YScO3 (Imma) / r²SCAN / EFG tensor eigenvalue V_zz for Y -10.1 ×10²¹ V/m² / Y quadrupolar asymmetry parameter η_Q 0.60 / EFG tensor eigenvalue V_zz for Sc 2.89 ×10²¹ V/m² / Sc quadrupolar asymmetry parameter η_Q 0.83 / abs(C_Q) for Sc 15.4 MHz / max. NQR freq. (Sc) 3.05 MHz
Ni2InGeO6 (P1, no. 1) / HSE / theoretical minimum vertical gap between the valence and conduction bands 2.12 eV